amorphous SiO2 with 4.1 OH per 100 Å² of surface, bis(ethylcyclopentadienyl)ruthenium adsorbed on a full inhibitor layer of HCOOH (bound by HCOOH + OH* → CHO2* + H2O; 4.1 per nm²), 1.45 nm² periodic slab, gas held at 10 Pa by transition-state theory on optB88-vdW//r²SCAN+rVV10 (remark: not checked against measurements; one patch of a glass that a learned potential made; the slab has a lower form; with estimated vibrations) -> log10 of the equilibrium fractional coverage by the intact molecule, ignoring reactions (250 °C) -5.0
TiN (100), bare, tetrakis(dimethylamido)hafnium adsorbed on a full inhibitor layer of acetylacetone (enol) (bound by Hacac → C5H7O2* + ½ H2; 3.4 per nm²), less one molecule per cell,, 1.78 nm² periodic slab, gas held at 10 Pa by transition-state theory on optB88-vdW//r²SCAN+rVV10 (remark: not checked against measurements; with estimated vibrations) -> log10 of the equilibrium fractional coverage by the intact molecule, ignoring reactions (250 °C) -7.3